[r²SCAN + one-dimensional multiphonon theory with HSE06 coupling] β-Si3N4 [P63/m], interstitial O next to interstitial O, net spin 1 μB at charge -1 and 0 μB at charge -2 (remark: such values missed their lab check badly, and real capture can be far faster): direct multiphonon electron capture cross-section at 300 K, charge state -1 = 4.8e-23 cm²
[PBEsol ΔSCF on r²SCAN+rVV10 geometries] clean (100) surface of TiN, surface Ti atom (bonded to 5 N, and to C of the adsorbate; 0.1 Å below the adsorbate-free surface's top heavy atom; one of 4 alike) beside intact adsorbed CoCp(CO)2, coverage 0.86 per nm² (remark: its lab check passed, but had no case like this; partly dissociated, with a bond stretched by over 18%; its calibration, in a metal, may not carry over): Ti 2p3/2 binding energy (referenced to the Fermi level, calibrated to one measured line) = 454.89 eV
[r²SCAN ΔSCF on r²SCAN+rVV10 geometries] amorphous HfO2 with 6.7 OH per nm², surface O atom (bonded to 2 H and Hf; donating an H bond to O; 0.1 Å below the adsorbate-free surface's top heavy atom) beside reacted SiI4 (split into I3Si (on O) and I (on Hf)), coverage 0.84 per nm² (remark: its lab check passed, but had no case like this; one small patch, and a learned potential made the glass; other products may be lower): O 1s binding energy (referenced to the vacuum level of the adsorbate-free surface, calibrated to one measured line) = 538.51 eV, EB(O 1s) − EB(substrate O 1s) = 4.16 eV, initial-state O 1s chemical shift referenced to the substrate signal = 2.36 eV, relaxation contribution to the O 1s chemical shift with respect to the substrate peak = 1.80 eV
[HSE06 on r²SCAN+rVV10 geometries] a (111) superlattice of perovskite SrTiO3 and BaZrO3, 2 and 2 cation planes in turn, stress-free (remark: not checked against measurements): energy with respect to 0.5 SrTiO₃ + 0.5 BaZrO₃ in their perovskite phases = 162.9 meV per formula unit
[DFT (r2SCAN)] tantalum nitride [Fm3̄m, no. 225], mode I cleavage on (111), cut between atomic planes 1.27 Å apart, with Ta outermost on one side and N on the other (remark: in r2SCAN the structure is unstable, or nearly so, even before it's strained): traction at a rigid opening displacement of 1.4 Å = 19.4 GPa, traction at a rigid opening displacement of 1.9 Å = 8.21 GPa, traction at a rigid opening displacement of 2.6 Å = 3.26 GPa, traction at a rigid opening displacement of 3.6 Å = 1.04 GPa
[r²SCAN with semicore states] amorphous In-Ga-Zn oxide (In:Ga:Zn = 1:3:2), Ga atom (bonded to 4 O at 1.82 to 1.90 Å), defect-free, quenched sample 6 (remark: such values missed their lab check; a learned potential made the glass): NQCC C_Q for Ga-71 = 17.0 MHz
[G0W0@ωB97X-D3(BJ)//ωB97X-D3(BJ)] gaseous WCl5(NMe3), name: pentachloro(trimethylamine)tungsten (remark: not checked against measurements): EB of occupied level 7 (numbered from the HOMO, degenerate levels grouped) = 12.2 eV, EB of occupied level 8 (numbered from the HOMO, degenerate levels grouped) = 12.5 eV, EB of occupied level 9 (numbered from the HOMO, degenerate levels grouped) = 12.8 eV, EB of occupied level 10 (numbered from the HOMO, degenerate levels grouped) = 12.8 eV, EB of occupied level 11 (numbered from the HOMO, degenerate levels grouped) = 13.1 eV, EB of occupied level 12 (numbered from the HOMO, degenerate levels grouped) = 13.5 eV
[transition-state theory on rev-vdW-DF2//r²SCAN+rVV10] H-terminated Ge(110) with one H per top-layer Ge atom, etch step Cl2(g) → Cl (on a further Ge) + Cl (on the site's own Ge and its neighbour Ge), with the surface's Ge-Ge and Ge-Ge parted (the first reaction of Cl2 near the Ge-Ge back bond of (*Ge)(*GeH)2GeCl), 1.36 nm² cell (remark: r2SCAN+rVV10 missed its lab check on barriers; another bond may react more easily): lg(r/s⁻¹) per free surface site at 25 °C, starting from the gas at a pressure of 1 Torr = -0.6, lg(r/s⁻¹) per free surface site at 250 °C, starting from the gas at a pressure of 1 Torr = 0.8, lg(r/s⁻¹) per free surface site at 600 °C, starting from the gas at a pressure of 1 Torr = 1.7, log10(k/s⁻¹) from the adsorbed state at 25 °C = 5.3, log10(k/s⁻¹) from the adsorbed state at 250 °C = 8.4, log10(k/s⁻¹) from the adsorbed state at 600 °C = 10.0